According to r2SCAN, cubic Ag3PO4 has an electronic permittivity behind the polarons of 4.11.
At the PBEsol level, Zr4AlN3 in P6_3/mmc shows a formation energy of -1.6 eV/atom.
At the PBE0 level, Ti2ScKO6 in R-3 shows a formation energy of -3.2 eV/atom.
According to r2SCAN, delafossite InAgO2 has a bulk modulus of 127 GPa.
At the r2SCAN level, the (1 1 8) surface of Th5Pb3O4 in P4/mmm shows a work function of 3.0 eV.
At the DD-r²SCANH with spin-orbit coupling level, Na3SbSeS3 in R3c shows an excess of the least direct gap over the band gap by DD-r2SCANH of 0.00 eV.
At the r2SCAN level, HgAg2GeS4 in I-4 shows a density of 5.52 g/cm³, an energy above competing phases of -4 meV/atom and a cohesive energy of 3.03 eV/atom. Experiment gives HgAg2GeS4 (orthorhombic) a density of 5.629 g/cm³ (X-ray density).
According to PBEsol, with HSE06's band energies, orthorhombic BiSbSe3 (carriers: electrons) has an electron mobility from full matrix elements, along the best axis of 83 cm²/(V s), a weighted electron mobility, the mobility times the density-of-states mass to the power 3/2 of 52 cm²/(V s), a momentum relaxation time of electrons of 19 fs, a size of the Seebeck coefficient with 10¹⁸ electrons per cm³, by that model of 450 μV/K, an acoustic phonons' share of the electrons' resistance, to the nearest 5% of 5 % and an electrons' density-of-states mass on HSE06's bands of 0.88 mₑ.
At the r2SCAN level, Th6K7F31 in R3 shows a formation energy of -4.1 eV/atom.
According to r2SCAN, the (01-15) surface of Al3Si2 in R-3m has a work function of 4.1 eV.
According to r²SCAN+rVV10, VAgS2 in Cm (remark: the magnetic order is undecided) has a magnetic moment of 0.5 μB/atom.
At the r2SCAN level, WCrNi2O8 in Amm2 shows a magnetic moment of 0.0 μB/atom.
According to r²SCAN+rVV10, B3AsSe2 in P3m1 has a magnetic moment of 0.0 μB/atom.
According to AMSET (r²SCAN's bands fitted to HSE06's, with spin-orbit coupling), perovskite SnBaO3 has a share of polar phonons in the pure crystal's scattering of electrons at 300 K of 97 %, a ratio of the best axis's peak power factor with electrons at 300 K by AMSET to the worst axis's at that doping of 1.0, a peak power factor with electrons at 300 K by AMSET along the best axis of 2.9 μW/(cm K²), a conductivity with 10¹⁹ electrons per cm³ at 300 K by AMSET of 326 S/cm and a mobility with 10¹⁹ electrons per cm³ at 300 K by AMSET of 203 cm²/(V s).
At the HSE06 level, NiNa2O2 in Immm (temperature: 300) shows a lattice thermal conductivity along c at 300 K by the Boltzmann equation in HSE06 of 9.37 W/(m K).
According to r²SCAN+rVV10, Cd2SnSiAs4 in I-4 has a volume of 26 Å³/atom.
According to Ziman's formula (on r²SCAN's electron-phonon coupling, with PBEsol's spin-orbit correction), Al4Ir3Os in Im-3m (spin-orbit: if heavy) has a rise of the phonon-limited resistivity with temperature at 300 K in r2SCAN, with any correction for spin-orbit coupling of 0.398 % per K.
According to DD-RSH-CAM with spin-orbit coupling, YBiAl2O6 in Pmc21 has a computed excess of the least direct gap over the band gap by DD-RSH-CAM of 0.14 eV.
At the isotropic Eliashberg theory in PBEsol level, Cu2LiSi in Fm-3m shows a superconducting temperature by isotropic Eliashberg theory of 0.0 K.
According to optB86b-vdW, Bi2Au in I4/mmm has a volume of 26 Å³/atom.
At the r²SCAN+rVV10 level, Bi5AgTe2 in R3m shows a computed band gap of 0.1 eV.
At the r2SCAN level, ZrRaO3 in Pm-3m shows a bulk modulus of 160 GPa.
At the a fit to the RPA's screening (on r²SCAN's bands) level, Sr2Ba2AsPH2 in P2_1/m shows an inverse range of the screening of 1.17 Å⁻¹.
According to r²SCAN+rVV10, PbZr3 in Pm-3m has a bulk modulus of 103 GPa.
At the HSE06 level, MgY3LiAs4 in R3m shows a computed least direct gap of 1.45 eV.
According to r²SCAN+rVV10, Pd2CuRb2S4 in Fmmm (remark: without scattering by spins) has a lattice thermal conductivity along a at 300 K by the Boltzmann equation in r2SCAN of 2.12 W/(m K), a lattice thermal conductivity along b at 300 K by the Boltzmann equation in r2SCAN of 1.32 W/(m K), a lattice thermal conductivity along c at 300 K by the Boltzmann equation in r2SCAN of 0.49 W/(m K), a mean lattice thermal conductivity with one isotope of each element at 300 K by the Boltzmann equation in r2SCAN of 1.33 W/(m K) and a lattice thermal conductivity in its best direction at 300 K by the Boltzmann equation in r2SCAN of 2.12 W/(m K).
According to perturbation theory (r²SCAN), Ga2AuCuTe4 in Pc (temperature: 900, bands: hse06, carriers: holes, doping: 19) has an electronic permittivity, as AMSET was given it of 12.2.
At the r²SCAN+U level, PdMnO4 in P2_1/c shows a bulk modulus of 135 GPa.
At the r2SCAN level, MnLaB4 in Cmmm shows a volume of 11 Å³/atom.
At the r2SCAN level, the (011) surface of AgBi3O6 in P21/c shows an ionization potential of 5.6 eV.
According to PBEsol, Al4Pt2Li in R-3m (wavelength: 800, thickness: 10) has a redness a* of 10, a yellowness b* of 50, a chroma C* of 51, a share of sunlight that a flat surface absorbs of 26 %, a transmittance of daylight through a film 10 nm thick of 72 % and a width of the hyperbolic range of photon energy of 0.00 eV.
According to the Bethe-Salpeter equation (on r²SCAN's bands, from G0W0's gap), ordered Sr0.5Ca0.5O2 in C2 (gap: G0W0) has a computed photon energy of the first bright exciton (counted from G0W0's gap) of 5.93 eV.